Simulation summary

VAl$_3$C$_3$ (space group P6$_3$/mmc), double counting: fixed, bands: r2scan, kelvin: 600 by r2SCAN+DMFT at 600 K with a fixed double counting, paramagnetic -> paramagnetic DMFT band gap 0.0 eV, maximum single-axis long-lived local moment of the paramagnetic phase from DMFT 0.61 μ_B, largest equal-time local moment along one axis in DMFT 1.95 μ_B
MgNiGe$_3$As$_4$ (space group P1), ISPIN = 1 by r2SCAN+rVV10 -> atomic volume 21 Å³/atom
In$_2$WO$_3$ (space group P-1) by DFT (r2SCAN) -> density 7.48 g/cm³, cohesive energy of the solid 5.06 eV/atom, DOS at E$_F$ 0.08 per eV per atom
Ti$_5$Co$_8$Rh$_2$In$_5$ (space group R-3m) by DFT (r2SCAN) -> bulk elastic modulus 152 GPa
Ca$_3$Hf$_2$O$_7$ (space group Cmc2$_1$) by hybrid DFT (HSE06) -> calculated minimum direct band gap 6.26 eV
CaSc$_2$S$_4$ (space group Cmcm) by DFT (r2SCAN) -> bulk elastic modulus 78 GPa
Cs$_3$Ag$_3$Bi$_2$ (space group C2/m) by DFT (r2SCAN) -> magnetization M 0.0 μB/atom
NaHg4SbTe3 (space group P-43m) by DFT (r2SCAN) -> atomic volume 33 Å³/atom
Li$_2$FeF$_4$ (space group Pmmm) by r2SCAN+U -> largest atom-resolved magnetic moment 3.40 μ_B, saturation magnetisation μ_0M_s 0.00 T, energy change from FM to the most stable non-FM ordering -4 meV per magnetic atom
Mn2ZnAl3 (space group Pmma) by DFT (r2SCAN) -> shear modulus 58 GPa, elastic modulus 147 GPa
ScSnSbS$_5$ (space group P2$_1$/m) by r2SCAN+rVV10 -> density 3.86 g/cm³, E$_{compound}$ − E$_{competing}$ phases 27 meV per atom, cohesive energy of the solid 4.19 eV/atom
Fe$_2$OsAl (space group P4/nmm) by r2SCAN with spin-orbit coupling in second variation -> r2SCAN m$_{orb}$ at the site with the largest local moment 0.078 μ_B
AuTaSbS$_5$ (space group C2/m) by r2SCAN+rVV10 -> density 6.28 g/cm³, E$_{compound}$ − E$_{competing}$ phases 110 meV per atom, cohesive energy of the solid 4.27 eV/atom
Ti$_2$CrSn$_4$ (space group P-1) by DFT (r2SCAN) -> density 6.90 g/cm³, E$_{compound}$ − E$_{competing}$ phases 69 meV per atom, DOS at E$_F$ 0.56 per eV per atom
NbV$_2$S (space group Cmcm) by DFT (r2SCAN) -> magnetization M 0.0 μB/atom
Cu$_3$MnO$_4$ (space group C2/m) by r2SCAN+U -> bulk elastic modulus 130 GPa